Calculated properties

Within rev-vdW-DF2 with HSE06 band edges, Te on Sb's site in GaAlSb2 in P-4m2 (an ordered alloy, with the pure elements as reservoirs) (remark: not checked against measurements) is found to have a formation energy with Fermi level in mid gap of -0.10 eV and a most stable charge with Fermi level in mid gap of 1 e. Within rev-vdW-DF2 with HSE06 band edges, Bi on Y's site in YAG (Y3Al5O12) in Ia-3d (with the pure elements as reservoirs) (remark: not checked against measurements) is found to have a formation energy with Fermi level in mid gap of 6.70 eV and a most stable charge with Fermi level in mid gap of 0.00 e. Within r2SCAN with HSE06 band edges, lithium on the aluminum site (Li_Al) in monoclinic YAl3N4 in #8 (atomically ordered alloy, substitution at the 2a Wyckoff site, 4 neighbouring N atoms, average site–N distance 1.95 Å, atoms exchanged with the pure elements) (remark: not checked against measurements) is found to have a formation energy with Fermi level in mid gap of 3.68 eV and a most stable charge with Fermi level in mid gap of -2 e. Within r2SCAN with HSE06 band edges, chromium on the aluminum site (Cr_Al) in cubic ordered Ga0.875Al0.125As in #216 (chemically ordered alloy, elemental reservoirs (Δμi = 0 for all species)) (remark: not checked against measurements) is found to have a formation energy with Fermi level in mid gap of 1.89 eV and a most stable charge with Fermi level in mid gap of 0.00 e.